With r2SCAN+U, we obtain for monoclinic Sr2Ti3O8 in #12 a formation energy of -3.39 eV/atom. Calculations on rhombohedral ScIn3S6 in #146 with a photodiode's simulation (drift-diffusion, with HSE06's gap and AMSET on r2SCAN's bands) (remark: for evenly absorbed light, since the calculation absorbs none) yield a photodiode f_3dB of 6.35 GHz and a saturation photocurrent density of 3377.1 A/cm².